Calculated properties

calcium titanate-type magnesium aluminate, Pd dopant on an Al site, on 1 of 12 sublattice sites
functional: DFT (r2SCAN)
computed largest Eg near the Fermi energy: 2.864 eV
computed E_LUMO − E_HOMO: 0.842 eV